Calculated properties

Ca(H3SiO4)(H2O)6⁺ (aq), pentagonal bipyramidal, singlet, ligand bound by 1 O, protonated at O ×3; ligand, in any protonation state: silicate by B3LYP-D4/C-PCM with 12 explicit outer waters → mean bond length from Ca to the ligand's O 2.333 Å, mean bond length from Ca to water 2.465 Å, number of hydrogen bonds donated to the outer waters 12, number of hydrogen bonds accepted from the outer waters 5